Computed values

- β-Si3N4(0001) with 6.0 NH2 and 6.0 NH per nm², etch step (*N)SnF3 + HCl(g) → *NH + SnClF3(g) (HCl breaking the last Sn-N back bond; once the site has reacted with 2 HF; Sn in place of the reacting Si atom; the site also has a dative bond to *NH; the site also has a dative bond to *NH2), 1.50 nm² cell: HSE06-D3(BJ)//r²SCAN+rVV10 with a ωB97M-V cluster correction (remark: not checked against measurements) adsorption energy E_ads before reaction (negative = exothermic) -0.50 eV, energy of the separated products relative to the separated reactants 0.87 eV, reaction energy from separated reactants to adsorbed products -1.14 eV, energy required to desorb the volatile reaction product 2.01 eV
- non-crystalline In–Ga–Zn oxide with [In]:[Ga]:[Zn] = 3:1:2, In atom (bonded to 6 O at 2.04 to 2.63 Å), pristine structure from quench run 4: r2SCAN (remark: such values missed their lab check, which had only other elements; a learned potential made the glass; the sign means little, as η is near 1) ¹¹⁵In C_Q -151 MHz, EFG asymmetry parameter η 1
- Al(Me-amd)(CH3)2 adsorbed on Ni(111), Me-amd: N,N'-dimethylacetamidinate: rev-vdW-DF2 (remark: this method missed its lab check on binding energies) adsorption free energy in the harmonic approximation at 200 °C and 10 Pa -0.13 eV, adsorption free energy in the harmonic approximation at 300 °C and 10 Pa 0.21 eV, adsorption free energy in the harmonic approximation at 400 °C and 10 Pa 0.55 eV
- Cl on the Ni site at the coincidence interface between NiAl(110) and O-terminated α-quartz SiO2(0001), area per solute 1.74 nm², supercell with 15:8 surface cells, rotation angle 30°, in-plane strains in SiO2 of 2.9% and 0.8%: r2SCAN (remark: this method missed its lab check; an idealized interface, with no sites tried inside the SiO2; the partner has distorted; a lower, rearranged form isn't counted; the conductor would break within itself first; the fracture surfaces are metastable; the bare oxygen-rich face may have a lower form) Rice-Wang embrittlement energy per solute atom, signed negative for embrittlers and positive for cohesion enhancers, solute ending up on the NiAl fracture surface -0.24 eV, areal change in work of separation caused by the solute (negative if embrittling), solute on the NiAl fracture surface -0.02 J/m2
- gas-phase reaction MoCpEt(CO)3 → MoCpEt(CO)2 + CO: a collision-limit estimate on CCSD(T)//PBE0-D3(BJ) (remark: not checked against measurements) log10 of the upper limit to the high-pressure-limit rate constant (s⁻¹) at 200 °C 7.8, log10 of the upper limit to the high-pressure-limit rate constant (s⁻¹) at 300 °C 9.6, log10 of the upper limit to the high-pressure-limit rate constant (s⁻¹) at 400 °C 10.8
- C at the Σ9 (221)[1-10] symmetric tilt grain boundary in fcc Cu, 1.3 solute atoms per nm²: PBEsol (remark: the same calculation in r2SCAN missed its lab check) minimum segregation energy over all sites, relative to the most stable bulk Cu site (negative if bound) -0.75 eV
- bare, unpassivated (100) TiN, O atom (bonded to C, and to Ti of the surface; O-C 1.23 Å, O-surface Ti 2.11 Å) of intact adsorbed Mo(CO)6, surface concentration Γ = 0.86 nm⁻²: PBEsol ΔSCF on r²SCAN+rVV10 geometries (remark: not checked against measurements) chemical shift ΔEb of the O 1s photoelectron line against C-bonded O in Mo hexacarbonyl vapour, on adding the substrate's work function before adsorption -5.05 eV
- diamond cubic Si in Fd-3m, Sn on Si's site next to a vacancy of Si, in its lowest form at each charge: DD-r²SCAN (remark: the spin is unsure) charge-state transition level (1+/0) referenced to the VBM 0.18 eV, ∂(ε(+1/0) − E_VBM)/∂P -4 meV/GPa, shift per unit pressure of the (+1/0) trap depth measured from the conduction band edge, EC − ET -13 meV/GPa